First-principles data

A surface O atom (bonded to 2 Si, and to Al of the adsorbate; 1.5 Å below the adsorbate-free surface's top heavy atom) beside intact adsorbed AlEt3 on amorphous SiO<sub>2</sub> surface with Si-CH<sub>3</sub> species at an areal density of 4.1 nm⁻² (at a coverage of 0.69/nm²) was studied in r2SCAN+rVV10 (remark: one small patch, and a learned potential made the glass; at best metastable, as a reacted form is lower), where its shortest bond length O-Si equals 1.64 Å, its longest bond length O-Si equals 1.67 Å and its bond length O-Al (to the adsorbate) equals 2.10 Å.